{"formula": "CH₃CH₂CH₂(ads) → CH₃CH₂CH(ads) + H(ads) on Al-terminated D023-ZrAl₃(110)", "xc": "optB88-vdW//rev-vdW-DF2", "remark": "not checked against measurements", "ΔE_rxn (species adsorbed separately) [eV]": -0.14}
{"formula": "surface dissociation step CH₃NH* + * → CH₂NH* + H* on Al/Ru-terminated RuAl(110)", "xc": "rev-vdW-DF2", "remark": "not checked against measurements", "ΔE_rxn (species adsorbed separately) [eV]": -0.44}
{"formula": "(101) face of α-cristobalite (SiO₂) bearing 4.9 single silanols (≡Si–OH) per square nanometre", "case": "reaction O-SiH3* + OH → O-SiH2* + H2O (hydrogen abstraction by a radical; following O-H* + SiH3(NiPr2) → O-SiH3* + HNiPr2; the grafted Si is bonded to one O of the surface), 1.63 nm² cell", "xc": "rev-vdW-DF2//r²SCAN+rVV10", "remark": "not checked against measurements", "energy of the separated products relative to the separated reactants [eV]": -1.38, "reaction energy from isolated reactants to adsorbed products (before desorption) [eV]": -1.97, "desorption energy of the gaseous byproduct [eV]": 0.59}
{"formula": "reaction Al(C2H5)* → Al* + C2H5* on Al/Cu-terminated θ-CuAl2(101)", "xc": "r²SCAN+rVV10//rev-vdW-DF2", "remark": "this method puts whole depositions too far uphill", "ΔE_rxn (species adsorbed separately) [eV]": -0.01}
{"formula": "hydroxylated rutile-phase SnO₂(110) bearing 4.7 terminal and 4.7 bridging OH groups per nm²", "case": "reaction O-ZnCl* + H2O → O-Zn(OH)* + HCl (co-reactant's ligand exchange; following O-H* + ZnCl2 → O-ZnCl* + HCl; the grafted Zn is bonded to one O and one OH of the surface), 1.29 nm² cell", "xc": "RPBE//r²SCAN+rVV10", "remark": "not checked against measurements; other bonds change too; sensitive to the slab's thickness", "overall reaction energy, from separated reactants to separated products [eV]": 0.98}
{"formula": "reaction CH* → C* + H* on Sc/Si-terminated ScSi(010) (axes c < a < b)", "xc": "rev-vdW-DF2", "remark": "not checked against measurements", "ΔE_rxn (species adsorbed separately) [eV]": 0.51}
{"formula": "otherwise clean 2×1-reconstructed Ge(001) under an in-plane strain of −1.5%", "case": "reaction BH2* → BH* + H* (decomposition of an adsorbed fragment; the group's H moves to a surface Ge atom that is three or more bonds from its site, and its B atom bonds to a surface Ge atom that is two bonds from its site) at the two atoms of one dimer (Ge-BH2 and Ge-H), 2.48 nm² cell", "xc": "r²SCAN+rVV10", "remark": "not checked against measurements; a state with two lone dangling bonds may have a lower, spin-polarized form; the surface rearranged as it relaxed", "energy of reaction [eV]": 0.37}
{"formula": "surface reaction CH₃OH* → CH₂OH* + H* on the (211) face of iridium at an initial methylcyclopentadienyl (MeCp) coverage of 1.6 nm⁻²", "case": "1.82 nm² cell", "xc": "optB88-vdW//rev-vdW-DF2", "remark": "not checked against measurements", "ΔE_rxn (species adsorbed separately) [eV]": -0.57}
{"formula": "AlH(CH₃)₂* → Al(CH₃)₂* + H* on Al/Cu-terminated η2-CuAl(001) (axes b < c < a)", "xc": "RPBE//rev-vdW-DF2", "remark": "this method puts whole depositions too far uphill", "ΔE_rxn (species adsorbed separately) [eV]": 0.26}
{"formula": "Co(NO)(a) → Co(a) + NO(a) on the (110) face of CoSi₂ exposing both Co and Si", "xc": "RPBE//rev-vdW-DF2", "remark": "this method puts whole depositions too far uphill", "ΔE_rxn (species adsorbed separately) [eV]": -0.85}
{"formula": "SiHCl₃* → SiHCl₂* + Cl* on Si-terminated PtSi(011) (b < a < c) with 17.7 Pt nm⁻² preadsorbed", "case": "1.58 nm² cell", "xc": "r²SCAN+rVV10//rev-vdW-DF2", "remark": "not checked against measurements; an adsorbed state may be short-lived; it may split as it lands", "ΔE_rxn (species adsorbed separately) [eV]": -0.95}
{"formula": "reaction Al(iPr-amd)(C₂H₅)₂* → Al(C₂H₅)₂* + iPr-amd* on Al-terminated Ni₂Al₃(101̄1)", "case": "iPr-amd: N,N'-diisopropylacetamidinate", "xc": "rev-vdW-DF2", "remark": "this method puts whole depositions too far uphill", "ΔE_rxn (species adsorbed separately) [eV]": -0.43}
{"formula": "(100) silicon with a 2×1 dimer reconstruction and every dimer atom singly H-terminated", "case": "etch step H(g) → H (on the site's neighbour Si), with the surface's Si-Si parted (the first reaction of H• near the Sn-Si back bond of (*Si)2(*SiH)SnH; Sn in place of the reacting Si atom), 1.18 nm² cell", "xc": "RPBE//r²SCAN+rVV10", "remark": "not checked against measurements", "product energy relative to the separated reactants [eV]": -0.88}
{"formula": "the reaction MoO2(acac)2* + H* → MoO2(acac)* + Hacac* on Mo(321)", "case": "Hacac: acetylacetone (enol), acac: acetylacetonate", "xc": "optB88-vdW//rev-vdW-DF2", "remark": "this method puts whole depositions too far uphill", "ΔE_rxn (species adsorbed separately) [eV]": -0.48}
{"formula": "reaction Rh(C2H4)(Cp)* → Rh(Cp)* + C2H4* on Rh(100)", "xc": "optB88-vdW//rev-vdW-DF2", "remark": "this method puts whole depositions too far uphill; a bond is so stretched that an adsorbate may be little more than its pieces; a pose with a barely broken bond is lower", "ΔE_rxn (species adsorbed separately) [eV]": 0.10}
{"formula": "the reaction SiHOC(CF3)(CHC(CF3)(O))* → SiOC(CF3)(CHC(CF3)(O))* + H* on Cu(111)", "xc": "RPBE//rev-vdW-DF2", "remark": "not checked against measurements", "ΔE_rxn (species adsorbed separately) [eV]": 0.08}
{"formula": "BH₃* → BH₂* + H* on Ru(101̄5) precovered with 11.8 B/nm²", "case": "1.35 nm² cell", "xc": "r²SCAN+rVV10//rev-vdW-DF2", "remark": "not checked against measurements", "ΔE_rxn (species adsorbed separately) [eV]": -0.18}
{"formula": "the reaction Si2H6* → SiH3SiH2* + H* on Ni/Si-terminated NiSi(111) precovered with 2.6 PF3 per nm²", "case": "1.16 nm² cell", "xc": "RPBE//rev-vdW-DF2", "remark": "not checked against measurements", "ΔE_rxn (species adsorbed separately) [eV]": -0.94}
{"formula": "amorphous Nb2O5", "case": "reaction Nb-O + HF → Nb-F + H-O of one molecule with one Nb-O bond, at one 1.83 Å bond picked as typical, with the attacked Nb bonded to 5 O, and the leaving O to 2 Nb at an angle of 136° to the bond", "xc": "r²SCAN on r²SCAN+rVV10 geometries", "remark": "the same calculation in r2SCAN+rVV10 missed its lab check on reaction energies; a learned potential made the glass; other bonds change too; the search is unsure in glasses with a metal; the attacked bond doesn't fully break", "product-state energy with the free molecule plus empty glass as the zero of energy (negative = more stable) [eV]": -0.33}
{"formula": "H-terminated Ge(001)-(2×1)", "case": "reaction H(g) + H* → H2(g) (abstraction by a radical) at a surface Sn atom next to Ge, 2.56 nm² cell", "xc": "r²SCAN+rVV10", "remark": "not checked against measurements", "overall reaction energy, from separated reactants to separated products [eV]": -1.83, "reaction energy from separated reactants to adsorbed products, before desorption [eV]": -1.85, "desorption energy E_des (gaseous product) [eV]": 0.02}
{"formula": "clean m-WO₃(001)", "case": "etch step *OH + *OH → *O + H2O(g) (H2O forming from OH and a neighbouring OH; once the site has reacted with 2 HF), 1.08 nm² cell", "xc": "rev-vdW-DF2//r²SCAN+rVV10", "remark": "not checked against measurements; other bonds change too; the initial surface may have a lower form", "reaction energy (to separated products), optimal site found [eV]": 0.56}
{"formula": "borophosphosilicate glass with three B and two P to 14 Si (modelled as Si28B6P4O75)", "case": "reaction Si-O + HBr → Si-Br + H-O of one molecule with one Si-O bond, at one 1.61 Å bond picked as typical, with the attacked Si bonded to 4 O, and the leaving O to 2 Si at an angle of 150° to the bond", "xc": "PBE0-D3(BJ) on r²SCAN+rVV10 geometries", "remark": "the same calculation in r2SCAN+rVV10 missed its lab check on reaction energies; the glass is a bond-switching model", "product-state energy with the free molecule plus empty glass as the zero of energy (negative = more stable) [eV]": 1.10}
{"formula": "conversion of adsorbed Hf(NH)Br₃ to adsorbed Hf(HBr)NBr₂ on the Hf/N-terminated HfN(100) surface", "xc": "r²SCAN+rVV10//rev-vdW-DF2", "remark": "this method puts whole depositions too far uphill", "ΔE_rxn (species adsorbed separately) [eV]": 3.31}
{"formula": "unpassivated Ta(110) surface", "case": "reaction Cl* + H* → HCl (ligand's removal by adsorbed hydrogen; following HCl → Cl* + H*), 1.23 nm² cell", "xc": "RPBE//r²SCAN+rVV10", "remark": "not checked against measurements", "reaction energy to the separated products [eV]": 2.87}